Q: What does HISS give for an La-decorated O vacancy (2 La for 2 adjacent Hf) near the interface of m-HfO2(001) on a-SiO2 (0.7 Å from interface 1, on the monoclinic HfO2 side) (remark: one site in one model; involves a charge at which the stack's own anions bond to each other; the same calculation in HSE06 missed its lab check)?
A: The transition level above valence band of monoclinic HfO2 (+2/0) is 1.00 eV.